Relaxed structures from a DFT study of interstitial O near the interface of amorphous HfO2 on amorphous InGa3Zn2O8

They can include metastable forms and reference structures, such as a clean host or a free molecule. Learned potentials proposed many of the starting structures, and made any amorphous part.

A periodic cell (Ga30Hf40In10O161Zn20), relaxed in HSE06:
261
Lattice="11 0 0 0 11 0 0 0 25.96" pbc="T T T"
O 6.3 8.396 0.013
Ga 0.87 4.854 0.178
O 0.631 1.333 0.375
Ga 1.814 9.349 0.56
O 4.513 5.757 0.736
O 4.294 10.991 0.659
O 0.556 8.035 0.811
O 10.279 5.843 0.939
O 3.457 8.467 0.912
Zn 4.763 1.896 0.989
In 9.737 2.445 1.094
O 7.715 9.965 1.318
Zn 7.289 0.858 1.707
O 1.832 5.505 1.668
O 7.187 5.865 1.718
Zn 7.087 7.974 1.79
In 9.779 9.821 1.844
O 1.021 10.359 1.936
Ga 1.394 1.291 2.126
O 6.22 2.622 2.142
Zn 5.712 4.583 2.098
Ga 4.502 9.779 2.092
O 3.145 2.026 2.173
Ga 0.513 6.768 2.262
O 0.581 3.022 2.385
O 9.039 7.788 2.354
O 9.342 0.872 2.475
O 8.903 3.735 2.548
Ga 8.897 5.621 2.548
In 3.465 6.771 2.452
Zn 2.616 3.843 2.688
O 5.22 8.084 2.861
O 5.772 0.056 2.979
O 1.714 7.856 3.143
O 4.221 4.913 3.362
O 10.597 5.791 3.545
O 3.332 10.179 3.459
Zn 7.557 2.885 3.624
Zn 4.048 1.017 3.697
Ga 1.502 9.665 3.72
Ga 0.153 4.063 3.879
O 10.282 9.657 3.987
O 1.162 0.759 4.062
O 8.197 6.058 4.316
In 10.082 0.805 4.509
In 9.049 7.967 4.503
Ga 6.753 10.665 4.462
O 1.888 4.267 4.551
Ga 5.453 7.886 4.706
O 7.099 8.9 4.671
O 8.025 0.984 4.942
O 3.468 6.899 4.868
O 10.233 2.971 5.034
O 6.588 3.605 5.068
Ga 3.445 5.057 5.144
O 3.684 1.971 5.266
Ga 7.225 5.205 5.583
O 1.597 9.319 5.571
O 5.912 6.463 5.728
O 5.872 0.257 5.956
In 1.895 1.272 5.994
Ga 2.748 8.039 6.091
Zn 5.067 2.922 6.157
O 4.557 8.711 6.298
O 9.726 7.921 6.46
O 10.806 0.359 6.567
Zn 0 9.355 6.681
Ga 7.455 1.124 6.768
Ga 10.433 3.421 6.801
O 4.06 4.549 6.813
Ga 4.726 10.396 7.066
O 1.057 2.674 7.282
O 7.955 5.178 7.301
O 10.542 5.173 7.26
O 3.018 0.026 7.362
Zn 5.646 7.275 7.412
O 6.321 2.346 7.539
O 9.106 2.359 7.61
Ga 9.117 6.619 7.614
O 2.025 7.469 7.678
O 8.328 10.791 7.786
Ga 9.922 0.689 8.232
Zn 0.926 5.918 8.235
O 7.402 7.671 8.22
O 5.778 10.38 8.549
Ga 4.227 4.7 8.736
O 0.392 9.857 8.667
In 7.658 3.6 8.763
Ga 7.442 9.443 8.831
O 4.531 6.709 8.881
Ga 2.198 10.372 8.88
Zn 1.844 2.655 8.954
Zn 5.533 1.47 9.14
O 3.805 2.896 9.109
O 10.187 6.907 9.209
Ga 2.83 7.427 9.407
O 5.998 4.695 9.488
O 2.361 5.512 9.553
O 3.44 9.203 9.567
O 1.989 0.807 9.966
O 7.22 1.961 9.98
Ga 10.699 8.71 9.989
O 9.962 1.067 10.092
O 8.932 9.375 10.114
In 6.335 6.66 10.155
O 8.833 4.175 10.54
O 6.407 8.849 10.47
O 1.321 7.869 10.575
O 4.84 0.683 10.732
O 1.191 3.207 10.672
Ga 9.556 5.892 10.695
Ga 4.841 9.875 10.681
Ga 8.284 0.969 11.007
In 3.412 2.069 11.135
O 8.154 6.902 11.147
Zn 0.565 0.406 11.152
Ga 1.872 4.879 11.351
O 3.55 4.095 11.618
O 10.973 5.294 11.67
Ga 7.933 8.854 11.662
In 10.428 3.014 11.805
O 0.059 9.621 11.837
O 5.245 6.589 11.915
Zn 7.56 3.777 12.106
O 7.646 10.727 12.201
O 4.463 9.331 12.381
O 8.476 2.087 12.504
Ga 1.133 8.089 12.467
Ga 4.781 4.997 12.562
O 2.086 6.372 12.767
O 2.988 1.097 12.905
O 0.178 1.299 12.86
O 5.996 3.778 13.141
Zn 5.708 8.052 13.169
O 1.321 3.784 13.3
O 10.605 7.421 13.365
O 7.609 8.283 13.351
Zn 10.36 10.474 13.446
O 8.683 4.755 13.588
Zn 3.433 10.291 13.586
O 9.889 3.964 13.758
Hf 0.279 5.548 13.813
O 2.109 8.663 14.023
Hf 7.395 0.846 14.081
Hf 1.786 2.08 14.111
O 4.211 5.281 14.329
Zn 8.957 7.494 14.468
Hf 3.165 6.971 14.663
O 8.867 10.742 14.707
O 4.941 7.902 14.945
O 5.712 1.857 14.959
O 0.304 10.529 15.127
Hf 5.24 3.797 15.236
O 6.177 10.464 15.234
O 8.513 2.163 15.322
O 1.632 5.75 15.298
O 3.067 10.81 15.422
O 3.163 2.886 15.477
O 10.036 5.863 15.529
Hf 8.821 4.168 15.715
O 6.943 4.929 15.729
O 0.683 1.935 15.799
Hf 9.968 0.842 16.089
O 8.04 7.855 16.138
Hf 1.536 9.414 16.162
Hf 4.745 0.555 16.299
Hf 6.214 8.719 16.374
O 2.724 7.691 16.563
O 10.969 8.027 16.772
O 10.957 4.006 16.969
Hf 0.585 6.083 17.012
Hf 1.887 2.953 17.178
O 5.214 3.963 17.243
O 4.785 9.761 17.494
O 9.995 10.37 17.52
O 5.485 7.188 17.608
O 6.057 1.158 17.727
O 8.429 4.29 17.67
Hf 9.103 8.459 17.791
O 3.515 1.738 17.851
O 9.563 1.819 17.875
Hf 6.747 5.535 17.857
O 2.14 10.05 17.905
O 2.13 4.834 17.965
O 7.379 9.577 18.001
Hf 3.66 8.08 18.404
O 1.073 1.729 18.615
O 8.194 6.791 18.694
Hf 10.073 3.62 18.843
Hf 5.268 2.75 18.885
O 10.745 5.738 18.876
O 1.694 7.541 19.051
Hf 10.177 0.434 19.237
Hf 2.702 0.445 19.336
Hf 6.566 10.983 19.343
O 6.139 4.644 19.539
O 3.843 6.378 19.621
O 10.106 8.374 19.583
O 6.97 2.052 19.878
Hf 1.792 5.63 19.891
O 4.67 0.916 20.012
O 3.49 9.415 20.02
O 8.474 10.789 20.15
O 8.871 4.473 20.223
O 0.833 10.706 20.177
O 0.753 3.897 20.279
Hf 9.436 6.447 20.426
O 9.922 2.066 20.45
O 4.151 3.414 20.459
Hf 0.894 8.717 20.551
O 6.228 9.783 21.004
O 2.373 1.565 21.141
Hf 4.72 5.307 21.188
Hf 7.594 3.313 21.305
O 0.391 6.74 21.282
O 8.088 7.672 21.346
Hf 0.59 2.325 21.52
O 2.659 5.588 21.728
Hf 8.178 9.61 21.85
Hf 4.421 9.048 21.855
Hf 4.2 2.001 22.037
O 6.601 4.913 22.04
O 5.306 7.181 21.993
O 10.317 9.451 21.973
O 2.318 8.419 22.084
O 9.098 5.653 22.438
O 6.208 2.163 22.527
O 4.235 10.956 22.534
O 8.676 2.825 22.948
O 4.214 3.972 22.916
Hf 7.243 6.671 22.949
O 0.465 3.481 23.131
Hf 1.656 6.76 23.066
O 0.448 0.942 23.235
O 7.24 8.702 23.511
O 8.723 10.743 23.521
Hf 10.72 10.156 23.78
Hf 9.646 4.382 23.882
O 3.167 1.701 24.032
O 0.374 8.201 23.974
O 4.285 8.917 24.015
Hf 7.096 2.211 24.413
O 3.121 6.364 24.399
O 0.325 5.787 24.497
O 5.805 5.975 24.483
Hf 3.933 10.849 24.562
O 6.088 0.306 24.689
Hf 1.267 2.191 24.666
O 8.517 6.543 24.707
Hf 4.144 4.496 24.794
O 1.921 10.283 24.96
O 8.034 3.923 25.08
Hf 7.522 9.963 25.156
O 5.416 3.011 25.408
Hf 10.217 7.352 25.389
Hf 4.648 7.463 25.367
O 10.678 3.498 25.534
O 2.334 3.829 25.47
O 9.635 9.402 25.527
Zn 7.228 5.495 25.815
O 8.212 1.29 25.891

A periodic cell (Ga60Hf80In20O321Zn40, charge +2), relaxed in HSE06:
521
Lattice="11 11 0 -11 11 0 0 0 25.96" pbc="T T T"
O -4.741 8.42 0.004
O 6.285 8.39 0.023
Ga 0.842 4.829 0.179
Ga 0.863 15.88 0.176
O 0.622 1.335 0.4
O 0.634 12.346 0.374
Ga 1.79 9.346 0.561
Ga -9.194 9.375 0.561
O 4.511 5.744 0.729
O -6.709 10.992 0.658
O 4.271 10.988 0.66
O 4.484 16.761 0.723
O 0.571 19.032 0.777
O -0.732 5.826 0.936
O 0.481 8.077 0.856
O -7.559 8.473 0.915
O 3.432 8.46 0.902
O -0.746 16.861 0.935
Zn -6.241 12.887 1.006
Zn 4.748 12.899 0.985
In -1.267 2.442 1.101
In -1.25 13.432 1.101
O -3.284 9.951 1.307
O 7.69 9.986 1.315
O 1.822 5.503 1.655
O -3.831 5.855 1.694
Zn -3.707 11.837 1.703
Zn 7.268 11.874 1.71
O 1.812 16.508 1.676
O -3.815 16.87 1.717
Zn -3.933 7.964 1.77
Zn 7.077 7.978 1.802
In -1.215 9.792 1.831
In 9.759 9.842 1.852
O -10.004 10.356 1.946
O 1.041 10.371 1.943
Ga -6.509 9.771 2.088
Ga 4.486 9.779 2.097
Ga -9.614 12.292 2.148
Ga 1.4 12.285 2.132
O -4.781 13.613 2.146
O 6.203 13.628 2.134
Zn -5.284 15.573 2.102
Zn 5.689 15.592 2.071
O -7.862 13.025 2.188
O 3.146 13.025 2.184
Ga 0.51 6.763 2.265
O -1.993 7.764 2.347
Ga 0.492 17.78 2.255
O -1.957 18.818 2.337
O 0.578 3.031 2.398
In 3.462 6.761 2.446
O 0.584 14.011 2.393
O -2.114 3.733 2.538
Ga -2.117 5.62 2.53
O -1.652 11.849 2.471
O 9.325 11.878 2.482
O -2.104 14.719 2.542
Ga -2.102 16.6 2.529
In 3.444 17.771 2.457
Zn 2.614 3.844 2.702
Zn 2.613 14.843 2.696
O -5.796 8.071 2.863
O 5.207 8.082 2.854
O -5.236 11.041 2.974
O 5.76 11.059 2.989
O 1.724 7.844 3.14
O 1.691 18.855 3.145
O 4.224 4.914 3.37
O 4.216 15.913 3.363
O -0.413 5.793 3.546
O -7.683 10.171 3.453
O 3.335 10.165 3.481
O -0.412 16.781 3.535
Zn -3.44 13.854 3.62
Zn 7.533 13.898 3.609
Ga 1.505 9.649 3.728
Ga -9.51 9.657 3.732
Zn -6.967 12.001 3.703
Zn 4.041 12.013 3.706
Ga 0.159 4.073 3.894
Ga 0.161 15.06 3.88
O -0.708 9.625 3.973
O -0.722 20.66 4.002
O 1.167 11.741 4.08
O -9.842 11.752 4.079
O -2.821 6.038 4.299
O -2.81 17.065 4.284
In -1.958 7.943 4.491
Ga -4.262 10.629 4.451
Ga 6.737 10.656 4.471
In -0.917 11.781 4.495
In 10.076 11.806 4.515
In -1.963 18.972 4.487
O 1.895 4.283 4.567
O 1.89 15.261 4.566
Ga -5.562 7.86 4.707
Ga 5.428 7.883 4.705
O -3.913 8.868 4.678
O 7.08 8.887 4.665
O 3.475 6.905 4.882
O -2.986 11.947 4.927
O 3.452 17.887 4.878
O -0.759 2.968 5.04
O 8.022 11.952 4.96
O -0.761 13.955 5.023
O -4.396 14.579 5.076
O 6.602 14.557 5.103
Ga 3.458 5.063 5.163
Ga 3.454 16.044 5.157
O -7.322 12.942 5.283
O 3.688 12.946 5.29
Ga -3.785 16.206 5.531
Ga -3.786 5.184 5.56
O 1.603 9.294 5.586
O 1.607 20.305 5.588
O -5.113 6.423 5.717
O 5.898 6.447 5.707
O -5.139 11.212 5.96
O 5.874 11.227 5.99
In -9.102 12.233 6.024
In 1.907 12.227 6.013
Ga 2.759 8.028 6.124
Zn -5.937 13.91 6.136
Ga 2.744 19.015 6.12
Zn 5.069 13.893 6.183
O -6.44 8.675 6.328
O 4.572 8.69 6.346
O -1.278 7.89 6.45
O -1.285 18.905 6.446
O -0.195 0.335 6.569
O -0.209 11.315 6.553
Zn 0 9.315 6.677
Ga -3.57 12.076 6.74
Zn -0.001 20.329 6.675
Ga -0.555 3.393 6.809
O 4.088 4.533 6.838
Ga 7.449 12.092 6.776
Ga -0.538 14.392 6.784
O 4.069 15.522 6.835
Ga -6.273 10.357 7.091
Ga 4.741 10.375 7.119
O 1.059 2.645 7.31
O -0.456 5.138 7.299
O -3.051 5.176 7.277
O 1.054 13.621 7.304
O -0.469 16.134 7.293
O -3.076 16.207 7.264
Zn -5.351 7.223 7.412
Zn 5.657 7.237 7.404
O -7.974 10.999 7.397
O 3.026 10.99 7.386
O -4.687 13.317 7.535
O -1.907 13.326 7.548
O -1.9 2.322 7.597
Ga -1.873 6.598 7.613
O 6.327 13.313 7.588
Ga -1.869 17.609 7.603
O 2.074 7.404 7.709
O 2.04 18.43 7.713
O -2.706 10.759 7.783
O 8.31 10.763 7.813
O -3.603 7.634 8.228
Ga 9.922 11.639 8.222
Ga -1.102 11.654 8.179
Zn 0.938 5.89 8.269
O 7.389 7.648 8.253
Zn 0.926 16.89 8.267
O -5.231 10.374 8.591
O 5.772 10.398 8.625
In -3.302 14.596 8.612
In -3.306 3.6 8.687
O 0.421 9.79 8.654
O 0.397 20.823 8.663
Ga 4.225 4.66 8.774
Ga -3.553 9.399 8.841
Ga 4.216 15.664 8.765
O 4.577 6.618 8.899
O -6.46 6.65 8.891
Ga 7.443 9.423 8.868
Ga -8.805 10.334 8.906
Ga 2.209 10.318 8.897
Zn 1.762 2.658 9.017
Zn 1.8 13.639 9
Zn -5.514 12.48 9.127
O -7.224 13.877 9.148
O -0.795 6.887 9.208
Zn 5.477 12.538 9.204
O 3.781 13.872 9.156
O -0.806 17.905 9.194
Ga 2.868 7.377 9.442
Ga 2.844 18.385 9.45
O 2.388 5.457 9.607
O -7.553 9.174 9.604
O 3.472 9.159 9.583
O 6.019 15.633 9.565
O 2.363 16.466 9.599
O -4.942 15.591 9.656
Ga -0.271 8.675 9.99
O -9.048 11.777 9.977
O 1.972 11.764 9.964
O -1.097 11.999 10.014
O -3.8 13.006 10.001
Ga -0.279 19.702 10.009
O -2.046 9.306 10.114
O 8.951 9.325 10.136
O 9.919 12.002 10.061
O 7.179 13.067 10.121
In -4.679 6.634 10.183
In 6.365 6.656 10.165
O -2.136 15.158 10.409
O -2.115 4.154 10.457
O -4.576 8.821 10.477
O 6.439 8.849 10.503
O 1.347 7.821 10.587
O 1.324 18.846 10.606
Ga -1.431 5.862 10.676
Ga -6.128 9.881 10.67
Ga 4.869 9.887 10.682
O 1.111 14.137 10.726
Ga -1.443 16.875 10.65
O 1.152 3.146 10.774
O -6.142 11.705 10.756
O 4.834 11.707 10.804
Ga -2.698 11.916 10.983
Ga 8.317 11.953 11.029
Zn 0.488 11.444 11.099
In -7.659 13.01 11.142
O -2.85 6.843 11.164
Zn -10.501 11.473 11.175
In 3.309 12.99 11.21
O -2.839 17.858 11.184
Ga 1.852 4.807 11.404
Zn -3.823 14.46 11.391
Ga 1.841 15.783 11.39
Zn 7.271 14.495 11.582
O 3.578 4.029 11.715
O -0.008 5.334 11.7
Ga -3.042 8.777 11.665
Ga 7.971 8.819 11.691
O 3.54 15.01 11.68
O -0.029 16.322 11.655
O 0.119 9.607 11.835
O -5.914 6.657 11.869
O 5.175 6.71 11.873
In -0.756 14.14 11.937
O 0.084 20.63 11.862
In -0.692 3.15 12.059
O -3.28 10.657 12.175
O 7.719 10.707 12.235
O -6.45 9.412 12.406
O 4.509 9.375 12.396
Ga 1.161 8.052 12.468
O -2.756 13.115 12.454
O 8.404 13.117 12.521
Ga 4.735 16.036 12.525
Ga 1.127 19.056 12.493
Ga 4.627 5.189 12.556
O 2.16 6.352 12.809
O -0.077 12.295 12.767
O 2.099 17.327 12.812
O 0.079 1.33 12.898
O 2.752 11.966 12.929
O -8.101 12.056 12.907
O -4.807 15.1 12.989
O 6.248 15.125 13.004
Zn -5.315 8.047 13.17
Zn 5.733 8.111 13.21
O 1.321 3.782 13.337
O 1.289 14.726 13.281
O -0.38 7.429 13.396
O -3.404 8.225 13.361
O 7.639 8.273 13.386
Zn -0.597 10.417 13.432
O -0.402 18.412 13.401
Zn 10.317 10.427 13.456
Zn -7.588 10.274 13.571
Zn 3.445 10.261 13.616
O -1.28 15.138 13.746
O -3.933 16.028 13.688
O -1.245 4.206 13.838
Hf 0.229 16.509 13.814
Hf 0.275 5.552 13.879
Hf -3.601 11.753 14.03
O 2.134 19.627 14.043
Hf 1.685 2.03 14.105
O 2.088 8.654 14.057
Hf 7.416 11.84 14.115
Hf 1.464 12.953 14.075
O 4.302 5.31 14.366
O 4.263 16.196 14.368
Zn -2.026 7.528 14.515
Zn -2.054 18.474 14.558
Hf 3.177 6.999 14.723
O -2.062 10.623 14.666
Hf 3.141 17.885 14.679
O 8.867 10.704 14.766
O -5.364 12.805 14.775
O 5.701 13.059 14.754
O -6.073 7.835 14.956
O 4.927 7.974 14.973
O -3.876 15.566 15.004
O 0.546 10.887 15.094
Hf 5.74 15.047 15.068
O 0.363 21.608 15.083
O -4.782 10.427 15.244
O 6.102 10.646 15.289
O -2.587 13.007 15.288
Hf -5.94 14.66 15.253
O 1.621 16.648 15.331
O 1.67 5.747 15.373
O -7.917 10.816 15.412
O 8.53 13.166 15.356
O -7.86 13.912 15.446
O 3.314 10.558 15.53
O 2.877 13.377 15.53
O -0.969 16.866 15.543
O -3.681 5.094 15.645
O -0.899 5.974 15.626
O 0.137 13.352 15.63
Hf -1.743 14.876 15.725
O 0.646 1.992 15.835
Hf -1.871 4.137 15.817
Hf -9.447 9.447 16.128
Hf -1.114 11.799 16.066
Hf 9.976 11.829 16.119
Hf 4.568 11.993 16.121
O -2.936 7.881 16.178
Hf 1.579 9.483 16.162
O -3.096 18.818 16.185
Hf -6.218 11.483 16.288
Hf -4.784 8.662 16.377
Hf 6.141 8.879 16.444
O 2.705 7.721 16.615
O 2.655 18.644 16.572
O -0.063 19.082 16.686
O -0.002 8.156 16.759
O -0.027 4.059 17.008
Hf 0.627 17.194 17.024
Hf 0.67 6.233 17.09
O 5.398 14.945 17.057
O -5.565 15.014 17.112
O -0.069 15.14 17.088
Hf 1.882 3.019 17.188
Hf 1.759 13.997 17.154
O -2.687 15.436 17.423
O -6.224 9.732 17.459
O -1.029 10.419 17.54
O 10.068 10.367 17.52
O -5.5 7.157 17.61
O 5.441 7.189 17.568
O 5.88 12.189 17.632
O -2.539 4.235 17.74
O -4.925 12.177 17.688
Hf -1.897 19.5 17.735
Hf -1.894 8.499 17.837
O -7.428 12.807 17.792
O -1.531 12.949 17.81
O -1.399 1.795 17.916
Hf -4.136 5.552 17.87
O 7.464 9.71 17.887
O -8.857 10.09 17.876
O 2.134 10.129 17.891
O 3.433 12.915 17.921
O 2.172 4.862 18.019
O -3.636 9.579 18.021
O 4.922 9.693 17.957
O 2.138 15.83 17.985
Hf -4.217 16.694 17.983
Hf -7.35 8.064 18.405
Hf 3.649 8.086 18.471
O 0.958 12.714 18.489
O 1.167 1.853 18.639
O -2.771 6.803 18.718
Hf -5.711 13.79 18.849
Hf 5.227 13.816 18.823
O -2.833 17.926 18.763
Hf -0.903 3.606 18.913
O -0.251 5.73 18.9
Hf -1.035 14.739 18.877
O -0.305 16.826 18.875
O 1.634 7.522 19.005
O 1.657 18.545 18.998
Hf 6.363 10.924 19.234
Hf -0.866 11.559 19.202
Hf -4.43 11.014 19.34
Hf 10.037 11.356 19.299
Hf -8.301 11.508 19.289
Hf 2.639 11.5 19.342
O 6.109 15.688 19.483
O -4.977 15.768 19.507
O -0.896 19.474 19.545
O -0.88 8.377 19.599
O 3.804 17.403 19.627
O 3.813 6.461 19.709
O 6.872 13.059 19.802
Hf 1.766 5.636 19.941
O -4.039 13.132 19.853
Hf 1.753 16.645 19.892
O -7.555 9.413 20.002
O -6.313 11.931 19.953
O 4.577 11.932 20.004
O 3.219 9.437 20.105
O -10.194 10.773 20.149
O 8.309 10.793 20.131
O -2.305 15.607 20.117
O -2.526 10.844 20.15
O 0.743 10.787 20.164
O 0.646 14.93 20.246
O 0.74 3.903 20.345
O -2.118 4.465 20.29
O -1.191 13.185 20.442
O -1.071 2.029 20.455
Hf -1.541 6.455 20.472
O -6.817 14.41 20.45
O 4.161 14.447 20.45
Hf -1.566 17.535 20.452
Hf 0.916 19.774 20.512
Hf 0.93 8.775 20.555
O -4.774 9.792 20.963
O 6.104 9.751 20.961
O -8.582 12.544 21.139
O 2.289 12.67 21.112
Hf 4.702 5.313 21.231
Hf 4.695 16.33 21.198
O 0.401 6.762 21.287
O -2.911 7.677 21.347
Hf 7.515 14.292 21.265
O 0.382 17.813 21.261
Hf -3.363 14.305 21.352
O -2.942 18.708 21.363
Hf 0.616 2.256 21.505
Hf 0.499 13.365 21.562
O 2.614 16.602 21.721
O 2.641 5.569 21.767
Hf -6.58 9.069 21.847
Hf -2.814 9.619 21.836
Hf 8.058 9.648 21.84
Hf 4.332 9.046 21.886
O -0.763 20.521 21.912
O -4.408 4.931 22.004
O -5.715 7.2 21.981
O 5.278 7.181 22.029
O -0.66 9.45 21.979
Hf -6.774 13.01 22.04
Hf 4.152 13.022 22.017
O -4.396 15.908 22.027
O 2.299 19.46 22.075
O 2.272 8.413 22.152
O -1.899 16.634 22.387
O -1.894 5.701 22.509
O -6.717 10.974 22.529
O 4.157 10.968 22.522
O -4.75 13.17 22.518
O 6.159 13.163 22.506
O -2.365 2.797 22.887
O -6.77 14.967 22.926
O 4.19 14.994 22.903
Hf -3.786 17.676 22.948
Hf -3.775 6.695 22.963
O -2.282 13.835 22.98
O 0.476 3.423 23.117
Hf 1.618 6.744 23.1
O 0.462 14.537 23.135
Hf 1.638 17.802 23.062
O 0.439 0.917 23.226
O 0.414 11.975 23.232
O -3.823 8.743 23.461
O 7.192 8.703 23.523
O -2.275 10.736 23.507
O 8.646 10.766 23.507
Hf -0.367 21.166 23.733
Hf -1.331 4.301 23.816
Hf -0.272 10.154 23.792
Hf -1.378 15.443 23.922
O 0.312 19.23 23.931
O 0.359 8.189 24.006
O -6.742 8.924 23.999
O 4.264 8.935 24.023
O -7.827 12.701 24.014
O 3.142 12.723 24.029
O 3.102 6.358 24.417
Hf -3.902 13.213 24.44
Hf 7.072 13.221 24.395
O 3.095 17.382 24.384
O 0.283 5.763 24.498
O -5.225 5.985 24.468
O 5.794 5.981 24.479
O 0.314 16.823 24.502
Hf -7.059 10.854 24.564
Hf 3.9 10.871 24.564
Hf 1.274 2.15 24.676
O -4.902 11.316 24.702
O 6.047 11.319 24.678
Hf 1.248 13.219 24.67
O -2.47 17.5 24.669
Hf 4.128 4.488 24.815
O -2.581 6.712 24.757
Hf 4.129 15.509 24.79
O -2.977 3.959 24.999
O -9.064 10.321 24.973
O 1.887 10.283 24.954
Hf -3.481 9.948 25.141
O -2.995 14.94 25.085
Hf 7.475 9.973 25.165
Hf -0.817 7.34 25.4
Hf -6.38 7.475 25.364
Hf 4.629 7.467 25.364
O -5.596 14.005 25.416
O 5.403 14.024 25.398
Hf -0.804 18.386 25.39
O -0.341 3.47 25.513
O 2.313 3.811 25.465
O -1.37 9.422 25.517
O -0.335 14.521 25.539
O 2.32 14.849 25.469
O -1.411 20.412 25.51
Zn -3.773 5.507 25.789
Zn -3.799 16.512 25.817
O -2.777 12.304 25.899
O 8.181 12.32 25.883
